{"compound": "SrPdSe2O6", "space_group": "C2/c", "method": "r2SCAN+SOC", "valence-band spin splitting Δv [meV]": 0.00, "α (VB spin splitting) [eV Å]": 0.00, "conduction-band spin splitting Δc [meV]": 0.00, "spin-splitting parameter α of the conduction band [eV Å]": 0.00}
{"compound": "NbNa2O3F", "space_group": "P4/nmm", "method": "r2SCAN+SOC", "valence-band spin splitting Δv [meV]": 0.00, "α (VB spin splitting) [eV Å]": 0.00, "conduction-band spin splitting Δc [meV]": 0.00, "spin-splitting parameter α of the conduction band [eV Å]": 0.00}
{"compound": "Ag5SbSe4", "space_group": "Cmc21", "method": "r2SCAN+SOC", "valence-band spin splitting Δv [meV]": 13, "α (VB spin splitting) [eV Å]": 0.24, "conduction-band spin splitting Δc [meV]": 0.00, "spin-splitting parameter α of the conduction band [eV Å]": 0.19}
{"compound": "Pb2Se5", "space_group": "P1", "method": "r2SCAN+SOC", "valence-band spin splitting Δv [meV]": 6, "α (VB spin splitting) [eV Å]": 0.19, "conduction-band spin splitting Δc [meV]": 74, "spin-splitting parameter α of the conduction band [eV Å]": 0.57}
{"compound": "Zn4IrSc", "space_group": "F-43m", "method": "r2SCAN+SOC", "valence-band spin splitting Δv [meV]": 33, "conduction-band spin splitting Δc [meV]": 24}
{"compound": "InCuSrSe3", "space_group": "P21/m", "method": "r2SCAN+SOC", "valence-band spin splitting Δv [meV]": 0.00, "α (VB spin splitting) [eV Å]": 0.00, "conduction-band spin splitting Δc [meV]": 0.00, "spin-splitting parameter α of the conduction band [eV Å]": 0.00}
{"compound": "KCaAlTe3", "space_group": "Cmcm", "method": "r2SCAN+SOC", "valence-band spin splitting Δv [meV]": 0.00, "α (VB spin splitting) [eV Å]": 0.00, "conduction-band spin splitting Δc [meV]": 0.00, "spin-splitting parameter α of the conduction band [eV Å]": 0.00}
{"compound": "Cs3SbS4·H2O", "space_group": "P21/c", "method": "r2SCAN+SOC", "valence-band spin splitting Δv [meV]": 0.00, "α (VB spin splitting) [eV Å]": 0.00, "conduction-band spin splitting Δc [meV]": 0.00, "spin-splitting parameter α of the conduction band [eV Å]": 0.00}
{"compound": "HfY2S5", "space_group": "Pnma", "method": "r2SCAN+SOC", "valence-band spin splitting Δv [meV]": 0.00, "α (VB spin splitting) [eV Å]": 0.00, "conduction-band spin splitting Δc [meV]": 0.00, "spin-splitting parameter α of the conduction band [eV Å]": 0.00}
{"compound": "PdB2O4", "space_group": "I-42d", "method": "r2SCAN+SOC", "valence-band spin splitting Δv [meV]": 1, "conduction-band spin splitting Δc [meV]": 0.00}
{"compound": "TaSr2N3", "space_group": "Cmc21", "method": "r2SCAN+SOC", "valence-band spin splitting Δv [meV]": 1, "conduction-band spin splitting Δc [meV]": 0.00, "spin-splitting parameter α of the conduction band [eV Å]": 0.06}
{"compound": "RhPdCuS4", "space_group": "Imma", "method": "r2SCAN+SOC", "valence-band spin splitting Δv [meV]": 0.00, "α (VB spin splitting) [eV Å]": 0.00, "conduction-band spin splitting Δc [meV]": 0.00, "spin-splitting parameter α of the conduction band [eV Å]": 0.00}
{"compound": "Al2Ag2TeS3", "space_group": "C2", "method": "r2SCAN+SOC", "valence-band spin splitting Δv [meV]": 110, "conduction-band spin splitting Δc [meV]": 0.00, "spin-splitting parameter α of the conduction band [eV Å]": 0.05}
{"compound": "Y3SbS6", "space_group": "Cmc21", "method": "r2SCAN+SOC", "valence-band spin splitting Δv [meV]": 0.00, "conduction-band spin splitting Δc [meV]": 1}
{"compound": "Ta3Bi7O18", "space_group": "C2/m", "method": "r2SCAN+SOC", "valence-band spin splitting Δv [meV]": 0.00, "α (VB spin splitting) [eV Å]": 0.00, "conduction-band spin splitting Δc [meV]": 0.00, "spin-splitting parameter α of the conduction band [eV Å]": 0.00}
{"compound": "Pb2IBrF2", "space_group": "P4mm", "method": "r2SCAN+SOC", "valence-band spin splitting Δv [meV]": 86, "α (VB spin splitting) [eV Å]": 0.48, "conduction-band spin splitting Δc [meV]": 0.00, "spin-splitting parameter α of the conduction band [eV Å]": 0.13}
{"compound": "titanium diphosphate", "space_group": "C2/c", "method": "r2SCAN+SOC", "valence-band spin splitting Δv [meV]": 0.00, "α (VB spin splitting) [eV Å]": 0.00, "conduction-band spin splitting Δc [meV]": 0.00, "spin-splitting parameter α of the conduction band [eV Å]": 0.00}
{"compound": "Lu2SrF8", "space_group": "C2/m", "method": "r2SCAN+SOC", "valence-band spin splitting Δv [meV]": 0.00, "α (VB spin splitting) [eV Å]": 0.00, "conduction-band spin splitting Δc [meV]": 0.00, "spin-splitting parameter α of the conduction band [eV Å]": 0.00}
{"compound": "AgTl3Te2", "space_group": "P21/c", "method": "r2SCAN+SOC", "valence-band spin splitting Δv [meV]": 0.00, "α (VB spin splitting) [eV Å]": 0.00, "conduction-band spin splitting Δc [meV]": 0.00, "spin-splitting parameter α of the conduction band [eV Å]": 0.00}
{"compound": "Rb2WF8", "space_group": "Imm2", "method": "r2SCAN+SOC", "valence-band spin splitting Δv [meV]": 0.00, "conduction-band spin splitting Δc [meV]": 2}
{"compound": "Sr2La2O5", "space_group": "Cmce", "method": "r2SCAN+SOC", "valence-band spin splitting Δv [meV]": 0.00, "α (VB spin splitting) [eV Å]": 0.00, "conduction-band spin splitting Δc [meV]": 0.00, "spin-splitting parameter α of the conduction band [eV Å]": 0.00}
{"compound": "TlHIF7", "space_group": "P-1", "method": "r2SCAN+SOC", "valence-band spin splitting Δv [meV]": 0.00, "α (VB spin splitting) [eV Å]": 0.00, "conduction-band spin splitting Δc [meV]": 0.00, "spin-splitting parameter α of the conduction band [eV Å]": 0.00}
{"compound": "AuSrBaSb", "space_group": "F-43m", "method": "r2SCAN+SOC", "valence-band spin splitting Δv [meV]": 6, "α (VB spin splitting) [eV Å]": 0.46, "conduction-band spin splitting Δc [meV]": 1}
{"compound": "Tl4GeS4", "space_group": "Cc", "method": "r2SCAN+SOC", "valence-band spin splitting Δv [meV]": 26, "α (VB spin splitting) [eV Å]": 0.11, "conduction-band spin splitting Δc [meV]": 67}
{"compound": "Rb3TcH8", "space_group": "I-42m", "method": "r2SCAN+SOC", "valence-band spin splitting Δv [meV]": 0.00, "conduction-band spin splitting Δc [meV]": 8, "spin-splitting parameter α of the conduction band [eV Å]": 0.10}
{"compound": "C3H9N3O2", "space_group": "P212121", "method": "r2SCAN+SOC", "valence-band spin splitting Δv [meV]": 0.00, "conduction-band spin splitting Δc [meV]": 0.00}
{"compound": "BaKPS4", "space_group": "Pnma", "method": "r2SCAN+SOC", "valence-band spin splitting Δv [meV]": 0.00, "α (VB spin splitting) [eV Å]": 0.00, "conduction-band spin splitting Δc [meV]": 0.00, "spin-splitting parameter α of the conduction band [eV Å]": 0.00}
{"compound": "K2(SH)(SeH)", "space_group": "Pm", "method": "r2SCAN+SOC", "valence-band spin splitting Δv [meV]": 0.00, "conduction-band spin splitting Δc [meV]": 0.00, "spin-splitting parameter α of the conduction band [eV Å]": 0.08}
{"compound": "ZnK2RbCl5", "space_group": "I4/mcm", "method": "r2SCAN+SOC", "valence-band spin splitting Δv [meV]": 0.00, "α (VB spin splitting) [eV Å]": 0.00, "conduction-band spin splitting Δc [meV]": 0.00, "spin-splitting parameter α of the conduction band [eV Å]": 0.00}
{"compound": "CsAlP2Se3S4", "space_group": "C2", "method": "r2SCAN+SOC", "valence-band spin splitting Δv [meV]": 46, "conduction-band spin splitting Δc [meV]": 8, "spin-splitting parameter α of the conduction band [eV Å]": 0.12}
{"compound": "LuSCl", "space_group": "Pmmn", "method": "r2SCAN+SOC", "valence-band spin splitting Δv [meV]": 0.00, "α (VB spin splitting) [eV Å]": 0.00, "conduction-band spin splitting Δc [meV]": 0.00, "spin-splitting parameter α of the conduction band [eV Å]": 0.00}
{"compound": "aluminum orthoniobate", "space_group": "C2/m", "method": "r2SCAN+SOC", "valence-band spin splitting Δv [meV]": 0.00, "α (VB spin splitting) [eV Å]": 0.00, "conduction-band spin splitting Δc [meV]": 0.00, "spin-splitting parameter α of the conduction band [eV Å]": 0.00}